β-Si3N4(0001) with 6.0 NH2 and 6.0 NH per nm², band of the wag of NH2 bonded to Hf and Si (one mode per cell) at the reacting site after the step N-H* + Hf(NEtMe)4 → N-Hf(NEtMe)3* + HNEtMe, 1.5 nm² cell by r2SCAN+rVV10 (remark: the product may have lower forms) => weight of the assigned motion in the band 66 %
α-cristobalite SiO2(101) with 4.9 single silanols per nm², band of the rock of CH3 bonded to C (mixed with the rock of CH2 bonded to C and O; the 3rd highest in wavenumber of 3 such; 3 modes per cell) at the reacting site after the step O-H* + Hf(OEt)4 → O-Hf(OEt)3* + EtOH, 1.6 nm² cell by r2SCAN+rVV10 (remark: the product may have lower forms) => weight of the assigned motion in the band 46 %